Computed values

rev-vdW-DF2 predicts that the reaction CH2CCHCC* → CHCCHCC* + H* on Al/Rh-terminated RhAl(110) (remark: this method missed its lab check) has an activation barrier from the adsorbed reactant of 0.59 eV.
r²SCAN+rVV10//rev-vdW-DF2 predicts that SiCl<sub>3</sub>OC(CH<sub>3</sub>)(CHC(CH<sub>3</sub>)(O))_ad → acac_ad + SiCl<sub>3</sub>_ad on CoSi<sub>2</sub>(111) (Si termination) (acac: acetylacetonate) (remark: the same calculation in rev-vdW-DF2 missed its lab check; a lower, chelated state may have been missed; DFT didn't follow the whole path) has an activation barrier from the adsorbed reactant of 1.64 eV.
optB88-vdW//rev-vdW-DF2 gives RuOF* dissociation to RuO* + F* on N/Ru(0001) with 5.9 N atoms/nm² (cell cross-section 1.02 nm^2) (remark: the same calculation in rev-vdW-DF2 missed its lab check on clean surfaces' barriers; the barrier may be too high, as the path starts above the reactants' lowest state) an activation barrier from the adsorbed reactant of 1.03 eV, a reverse activation barrier from the separately adsorbed products of 1.21 eV and an energy of the transition state less that on the clean surface, both relative to the gas of 1.23 eV.
rev-vdW-DF2 gives the reaction NH2NH* → NHNH* + H* on Ir(211) (remark: this method missed its lab check) an activation barrier from the adsorbed reactant of 0.73 eV.
rev-vdW-DF2 gives the elementary step CHCO* + * → CHC* + O* on Mo(321) (remark: this method missed its lab check) an activation barrier from the adsorbed reactant of 0.36 eV.
optB88-vdW//rev-vdW-DF2 predicts that the reaction Ti(N(CH3)2)2Cl* → Ti(N(CH3)2)2* + Cl* on Si-terminated C54-TiSi2(111) (remark: the same calculation in rev-vdW-DF2 missed its lab check) has an activation barrier from the adsorbed reactant of 0.66 eV.
optB88-vdW//rev-vdW-DF2 gives the fragmentation of adsorbed Al(C<sub>2</sub>H<sub>5</sub>)Br into AlBr and C<sub>2</sub>H<sub>5</sub> adspecies on Al-terminated Al<sub>3</sub>Ti(110) (remark: the same calculation in rev-vdW-DF2 missed its lab check; the top lies below the separated reactants or products) an activation barrier from the adsorbed reactant of 0.43 eV.
r²SCAN+rVV10//rev-vdW-DF2 predicts that the fragmentation Ta(NH<sub>2</sub>)I<sub>2</sub>(a) → TaI<sub>2</sub>(a) + NH<sub>2</sub>(a) on (10-11)-oriented ε-TaN with nitrogen termination (remark: the same calculation in rev-vdW-DF2 missed its lab check) has an activation barrier from the adsorbed reactant of 0.70 eV.
rev-vdW-DF2 predicts that the reaction Al(iPr-amd)(CH3)* → Al(CH3)* + iPr-amd* on Al-terminated θ-CuAl2(001) (iPr-amd: N,N'-diisopropylacetamidinate) (remark: this method missed its lab check; the saddle has no imaginary mode on a rigid slab) has an activation barrier from the adsorbed reactant of 0.97 eV.
rev-vdW-DF2 gives the reaction Al(C2H5)I* → Al(C2H5)* + I* on Al-terminated γ-TiAl(110) (remark: this method missed its lab check) an activation barrier from the adsorbed reactant of 0.03 eV.
rev-vdW-DF2 gives the dissociation step *CCHCC → *CHC + *C2 on the (110) facet of CoAl terminated by both Al and Co (remark: this method missed its lab check) an activation barrier from the adsorbed reactant of 1.19 eV.
optB88-vdW//rev-vdW-DF2 predicts that the reaction cyclo[C(CH3)(SiI)CHCHCHCH]* → (MeCp)* + SiI* on Si-terminated PtSi(011) (axes b < a < c) (remark: the same calculation in rev-vdW-DF2 missed its lab check; the saddle is mainly another motion than the bond's breaking; further bonds break past the saddle) has an activation barrier from the adsorbed reactant of 0.84 eV.
rev-vdW-DF2 gives the reaction CH3CH(CH3)NCHCNC(CH2)CH3* → CH3CH(CH2)NCHCNC(CH2)CH3* + H* on Ni-terminated δ-Ni2Si(100) (axes b < a < c) (remark: this method missed its lab check) an activation barrier from the adsorbed reactant of 0.84 eV.
optB88-vdW//rev-vdW-DF2 gives the reaction Al(C2H5)3* → Al(C2H5)2* + C2H5* on Al/Ni-terminated NiAl(110) precovered with 1.8 (Cp) per nm² (cell cross-section 1.64 nm^2) (remark: the same calculation in rev-vdW-DF2 missed its lab check on clean surfaces' barriers; only an estimate, as no saddle converged) an activation barrier from the adsorbed reactant of 0.16 eV and an energy of the transition state relative to the gas-phase reactant of -1.17 eV.
r²SCAN+rVV10//rev-vdW-DF2 predicts that SiCl<sub>2</sub>F<sub>2</sub>(a) → SiCl<sub>2</sub>F(a) + F(a) on the Si-terminated (10-12) face of NbSi<sub>2</sub> (remark: the same calculation in rev-vdW-DF2 missed its lab check) has an activation barrier from the adsorbed reactant of 0.92 eV and an energy of the transition state relative to the gas-phase reactant of 0.58 eV.
optB88-vdW//rev-vdW-DF2 gives RhCl(PF3)2* → RhCl(PF3)* + PF3* on NH-precovered Rh(111) (3.8 NH/nm²) (slab cell with a surface area of 1.57 nm²) (remark: the same calculation in rev-vdW-DF2 missed its lab check on clean surfaces' barriers; it may split as it lands) an activation barrier from the adsorbed reactant of 0.26 eV.
RPBE//rev-vdW-DF2 gives the surface reaction SiF<sub>4</sub>* → SiF<sub>3</sub>* + F* on the Si-terminated MnP-type RhSi(011) surface (axes b < a < c) an activation barrier from the adsorbed reactant of 1.04 eV and an energy of the transition state relative to the gas-phase reactant of 1.14 eV.
optB88-vdW//rev-vdW-DF2 predicts that C<sub>2</sub>H<sub>2</sub>* dissociation to 2 CH* on the Al/Sc termination of Al<sub>3</sub>Sc(111) (remark: the same calculation in rev-vdW-DF2 missed its lab check) has an activation barrier from the adsorbed reactant of 1.01 eV and an energy of the transition state relative to the gas-phase reactant of -1.35 eV.
r²SCAN+rVV10//rev-vdW-DF2 gives the dissociation of adsorbed SiCl into adsorbed Cl and Si on Cu(111) (remark: the same calculation in rev-vdW-DF2 missed its lab check) an activation barrier from the adsorbed reactant of 0.64 eV.
r²SCAN+rVV10//rev-vdW-DF2 gives the reaction Al(Me-amd)(C2H5)* → Al(C2H5)* + Me-amd* on Al-terminated RuAl(100) (Me-amd: N,N'-dimethylacetamidinate) (remark: the same calculation in rev-vdW-DF2 missed its lab check) an activation barrier from the adsorbed reactant of 0.78 eV.
optB88-vdW//rev-vdW-DF2 predicts that the reaction CH2NH2* → CH2* + NH2* on Al-terminated Al3Ta(110) (remark: the same calculation in rev-vdW-DF2 missed its lab check) has an activation barrier from the adsorbed reactant of 1.49 eV.
optB88-vdW//rev-vdW-DF2 gives the reaction Mo((CH3)3CNH2)N* → MoN* + (CH3)3CNH2* on Mo/N-terminated β-Mo2N(001) (remark: the same calculation in rev-vdW-DF2 missed its lab check; the saddle has no imaginary mode on a rigid slab; an earlier saddle may be higher; the saddle is mainly another motion than the bond's breaking) an activation barrier from the adsorbed reactant of 0.46 eV.
rev-vdW-DF2 gives the elementary step C<sub>2</sub>H<sub>5</sub>* + * → CH<sub>3</sub>CH* + H* on Ni(111) (remark: this method missed its lab check) an activation barrier from the adsorbed reactant of 0.41 eV.
RPBE//rev-vdW-DF2 predicts that CH<sub>3</sub>OH(a) → CH<sub>3</sub>O(a) + H(a) on the Si-terminated (110) face of Mo<sub>3</sub>Si has an activation barrier from the adsorbed reactant of 0.83 eV and an energy of the transition state relative to the gas-phase reactant of 0.68 eV.